Ba3Pb5Si4O16 (space group Pm, monoclinic) / WC (remark: doubtful: it includes the strain energy of another functional's geometry) / mixing energy relative to Ba2SiO4 and Pb2SiO4 in the Pnma structure: -10.40 meV atom⁻¹
Ba7PbSi4O16 (space group Pm, monoclinic) / DFT-r2SCAN / mixing energy relative to Ba2SiO4 and Pb2SiO4 in the Pnma structure: 3.669 meV atom⁻¹